{"formula": "am-In₂O₃", "case": "O atom (neighbours In at 2.11 Å (which has 5 O), In at 2.22 Å (6 O), In at 2.23 Å (6 O), In at 2.26 Å (6 O)), defect-free, quenched sample 1, 1 eV broadening, energy scale calibrated to ZnO's measured peak", "xc": "LAK with a full core hole on r²SCAN geometries", "remark": "not checked against measurements; a learned potential made the glass", "maximum cross-section σ_max of the 1st of 3 O K-edge absorption peaks [Mb]": 1.08, "σ_abs at O K-edge peak 2 of 3 [Mb]": 0.61, "photoabsorption cross-section σ at the 3rd of 3 O K-edge peaks [Mb]": 0.72}